{"formula": "gallium orthophosphate", "sg": "C2221, #20", "xc": "PBEsol", "static relative permittivity": 5.0, "experimental value": "GaPO4 (alpha-quartz type, P3121): static permittivity 5.8 (single crystal, in the basal plane, 298 K, clamped)"}
{"formula": "CdZn2S2Se", "sg": "Imm2, #44", "xc": "PBEsol", "remark": "doubtful", "static relative permittivity": 10.0}
{"formula": "zinc aluminum telluride", "sg": "P-42m, #111", "xc": "r2SCAN", "static relative permittivity": 9.9}
{"formula": "Cs2Pb2BrCl5", "sg": "Cm, #8", "xc": "PBEsol", "static relative permittivity": 15.6}
{"formula": "beryllium magnesium zinc sulfide BeMgZn2S4", "sg": "P-42m, #111", "xc": "PBEsol", "static relative permittivity": 8.2}
{"formula": "SrAgPO4", "sg": "I-4", "xc": "PBEsol", "static relative permittivity": 8.9}
{"formula": "scandium silver selenide ScAgSe2", "sg": "R3m, #160", "case": "+1.5% uniaxial strain along [0001]", "xc": "r2SCAN", "static relative permittivity": 17.4}
{"formula": "Na3Li3H4At2", "sg": "C222, #21", "xc": "r2SCAN", "static relative permittivity": 14.6}
{"formula": "GaAlInB2N5", "sg": "Cm, #8", "case": "-0.8% biaxial strain in the (001) plane", "xc": "r2SCAN", "static relative permittivity": 15.0}
{"formula": "Sb2SO6", "sg": "C2/c", "case": "-2.25% biaxial strain in the (010) plane", "xc": "PBEsol", "static relative permittivity": 23.2}
{"formula": "LiLa2CuO2S2", "sg": "P-4m2", "xc": "r2SCAN+D4", "static relative permittivity": 17.9}
{"formula": "ZnGa2STeSe2", "sg": "P1, #1", "xc": "PBEsol", "static relative permittivity": 11.5}